DFT results

Calculations on an In atom (neighbours O at 2.12, 2.14, 2.17, 2.24 and 2.45 Å; nearest metal Ga at 3.09 Å; 2.21 Å from the defect) with the most spin in its sphere at an O vacancy (charge +1; the missing O was bonded to 2 In and 2 Ga; nearest metals Ga at 2.1 Å, In at 2.2 Å, In at 2.2 Å, Ga at 2.6 Å and Ga at 3.1 Å) in amorphous In-Ga oxide (In:Ga = 1:5) with LAK on r2SCAN geometries (remark: not checked against measurements; a learned potential made the glass; the isotropic part lacks core polarization; this form is never the stable one in HSE06) yield a ¹¹⁵In Fermi contact hyperfine coupling of 1850 MHz, a weakest principal hyperfine coupling to the indium-115 nucleus of 1805 MHz, an intermediate-magnitude principal value of the ¹¹⁵In hyperfine tensor of 1808 MHz and a largest-magnitude principal value of the ¹¹⁵In hyperfine tensor of 1936 MHz.

Calculations on an In atom (neighbours O at 2.06, 2.09 and 2.19 Å; nearest metal In at 3.02 Å; 2.47 Å from the defect) with the most spin in its sphere at an O vacancy holding one H (charge 0; as H on metal; the missing O was bonded to 2 In and 2 Zn; nearest metals Zn at 1.9 Å, In at 2.0 Å, In at 2.5 Å, Zn at 2.8 Å and In at 3.5 Å) in amorphous InGaZnO4 quenched at 270 K/ps with HSE06 on r2SCAN geometries (remark: not checked against measurements; a learned potential made the glass; this method's Ga and In couplings were 30 to 70% too small in two measured radicals; the isotropic part lacks core polarization; this form is never the stable one in HSE06) yield a ¹¹⁵In Fermi contact hyperfine coupling of 4689 MHz, a weakest principal hyperfine coupling to the indium-115 nucleus of 4579 MHz, an intermediate-magnitude principal value of the ¹¹⁵In hyperfine tensor of 4581 MHz and a largest-magnitude principal value of the ¹¹⁵In hyperfine tensor of 4907 MHz.

With LAK on r2SCAN geometries, we obtain for an In atom (neighbours O at 2.12, 2.12, 2.13 and 2.24 Å; nearest metal Zn at 3.02 Å; 2.12 Å from the defect) with the most spin in its sphere at an O vacancy (charge +1; the missing O was bonded to 4 In; nearest metals In at 2.1 Å, In at 2.3 Å, In at 2.4 Å, In at 2.4 Å and Zn at 3.3 Å) in a-In-Zn-O (cation ratio In:Zn = 1:1) (remark: not checked against measurements; a learned potential made the glass; it may ionize in a larger cell; the isotropic part lacks core polarization; this form is never the stable one in HSE06) a ¹¹⁵In Fermi contact hyperfine coupling of 1781 MHz, a weakest principal hyperfine coupling to the indium-115 nucleus of 1736 MHz, an intermediate-magnitude principal value of the ¹¹⁵In hyperfine tensor of 1741 MHz and a largest-magnitude principal value of the ¹¹⁵In hyperfine tensor of 1866 MHz.

With HSE06 on r2SCAN geometries, we obtain for an In atom (neighbours O at 2.08, 2.10, 2.11, 2.14 and 2.25 Å; nearest metal Ga at 2.98 Å; 4.78 Å from the defect) at an O vacancy holding two H (charge +1; as H2; the missing O was bonded to 4 Ga; nearest metals Ga at 1.9 Å, Ga at 2.2 Å, Ga at 2.3 Å, Ga at 2.3 Å and Ga at 3.3 Å) in a-In-Ga-O (cation ratio In:Ga = 1:2) (remark: not checked against measurements; a learned potential made the glass; this method's Ga and In couplings were 30 to 70% too small in two measured radicals; the isotropic part lacks core polarization; this form is never the stable one in HSE06) a ¹¹⁵In Fermi contact hyperfine coupling of 87.0 MHz, a weakest principal hyperfine coupling to the indium-115 nucleus of 84.0 MHz, an intermediate-magnitude principal value of the ¹¹⁵In hyperfine tensor of 84.0 MHz and a largest-magnitude principal value of the ¹¹⁵In hyperfine tensor of 92.0 MHz.